Calculated properties

According to r2SCAN+rVV10, TaZr₂HfTe₈ (space group C2/m) has an average distance from the Ta site to its 6 nearest neighbors of 2.829 Å.
At the PBEsol level, Mn2TaS4 (space group C2/m) shows an average distance from the Ta site to its 6 nearest neighbors of 2.454 Å.
At the r2SCAN+D3(BJ) level, Ta₂PdSe₆ (space group C2/m) shows an average distance from the Ta site to its 6 nearest neighbors of 2.594 Å.
At the r2SCAN+D3(BJ) level, TaMo3Se6Te2 (space group Cm) shows an average distance from the Ta site to its 6 nearest neighbors of 2.660 Å.